Simulation summary

| formula | space group | case | theory | result |
|---|---|---|---|---|
| Cd3S2Te | P63mc | - | DFT-r2SCAN | C33 83.51 GPa; C44 12.52 GPa; ν_H 0.366; aggregate compressional wave velocity V_P 3.746 km s⁻¹; v_t (polycrystal) 1.724 km s⁻¹; Debye temperature from elastic constants 189.3 K |
| L12 TiCo3 | - | under uniaxial strain of -1.5% in the [111] direction | DFT (LDA) | net magnetic moment μ 0.0 Bohr magnetons per atom |
| NbV3Ge8 | Immm | - | PET-OMat-S (machine-learned potential) | B_0 133 GPa |
| BaSrSbCl | R3m | - | DFT-PBEsol | directional harmonic mean hole mass ⟨1/m_h*⟩⁻¹ 0.509 m_e; Voigt–Reuss–Hill shear modulus 11.36 GPa; E_Hill 29.34 GPa; C11 44.88 GPa; C12 21.52 GPa |